Computed values

| compound | space group | theory | remark | result |
|---|---|---|---|---|
| HfNbO4 | No. 109 | r²SCAN | - | Nb-projected spin moment magnitude from a calculation with spin-orbit coupling 0.45 μB |
| Rb2U3O8(IO3)4 | No. 2 | r²SCAN | - | m_h* (6° from a) 22 mₑ |
| Sr2Ag2Au4Al | I4/mmm | r²SCAN | - | N(E_F) with SOC 0.33 per eV per atom |
| orthorhombic samarium cobaltite | - | HSE | 4f levels left out | calculated energy band gap 3.03 eV |
| PbNiF6 | R-3 | r²SCAN+U | - | site-averaged Ni spin moment (incl. induced contributions) 2 μB |
| PtCu4Ga | No. 164 | r²SCAN | elastically unstable | crystallographic density D_x 11.4 g/cc |
| Ti2TaIr3 | No. 51 | r²SCAN | - | mean Ti Bader volume 8.9 Å3; mean Ta Bader volume 12.9 Å3; mean Ir Bader volume 20.3 Å3 |
| RbAgPu2Br8 | No. 10 | r²SCAN+rVV10 | - | E_form -1.63 eV/atom |